First-principles data

[B2GP-PLYP-D3(BJ)//ωB97X-D3(BJ)] the gas-phase dissociation W(CO)2(NO) → W(CO)2 + NO (remark: not checked against measurements; spin-contaminated): energy required to break the bond at T = 0 K = 3.48 eV
[DLPNO-CCSD(T)/CBS//B3LYP-D4 plus ωB97M-V/SMD solvation] Si-Si bond-breaking attack of OH⁻(aq) on the Si(SiH3)(OH)2-SiH3 cluster model of silicon, 3 further explicit waters, etchant at 1 mol/L, associative path (remark: this method missed its lab check; the change with temperature is unreliable): log10 of the per-bond transition state theory rate in s⁻¹ at 80 °C in 1 M etchant = 5.1
[PBEsol ΔSCF on r²SCAN+rVV10 geometries] clean NiAl(110) slab, surface Al atom (bonded to 6 Ni and 4 Al, and to I of the adsorbate; 0.1 Å below the adsorbate-free surface's top heavy atom; one of 4 alike) beside reacted SiI4 (split into Si (on Al and Ni) and 4 × I (on Al and Ni)), coverage 1.08 per nm² (remark: its lab check passed, but had no case like this; other products may be lower): ΔEB(Al 2p3/2) relative to the substrate line = 0.28 eV
[rev-vdW-DF2//r²SCAN+rVV10] NH3 adsorbed on aminated monoclinic HfO2 (001) with surface densities of 3.8 bridging NH2 and 3.8 bridging OH per nm², coverage 0.95 per nm², intact (remark: not checked against measurements; the surface is metastable, as it has a lower form): adsorption energy, defined as E(adsorbate/surface) − E(surface) − E(free adsorbate) = -0.81 eV
[LC-ωPBE-D3(BJ)/SMD//B3LYP-D4] cleavage of the Ge–O bond by H3PO4 in water for the GeF3-OSiH3 cluster model of oxidized SiGe, 3 further explicit waters, etchant at 1 mol/L, associative path (remark: this method missed its lab check): free-energy difference at 25 °C (fifth transition state, with Ge–O cleavage, minus separated reactants) = 4.8 kJ/mol, free energy of the product complex with respect to the isolated reactants at 25 °C = -16.4 kJ/mol
[LDA] polar orthorhombic ZrO2 (space group 29) with cation-site Gd at 6.25% and compensating O vacancies on 1.56% of the O sublattice, (001) film at +3% biaxial strain, one quasi-random Zr30Gd2O63 cell (remark: not checked against measurements; 4f levels left out): calculated bandgap energy (counting any defect levels) = 3.40 eV
[r²SCAN+rVV10] Na single atom + 2 V_Se2 (adjacent columns) in free-standing 1H-WSe2 monolayer, at the transition state for passing through: out-of-plane distance from the centre plane of the sheet = 0.00 Å, Bader charge of Na = 0.81 e, Hirshfeld spin moment of Na = 0.04 μB, net spin moment = 1 μB, shortest Na-W distance = 2.83 Å, E_def(sheet) = 0.72 eV
[r²SCAN-D4//ωB97X-D3(BJ)] gas-phase dissociative ionization e⁻ + GaCp → Ga + Cp⁺ + 2 e⁻ (remark: not checked against measurements): thermochemical onset at 0 K = 11.78 eV